Calculated properties

DFT-r2SCAN predicts that ordered Zn0.5Cd0.5As4 (space group P-1) (remark: doubtful: the cell and its end members may not have kept one structure) has an alloy formation enthalpy from the P21/c parent compounds CdAs4 and ZnAs4 of 2.127 meV atom⁻¹.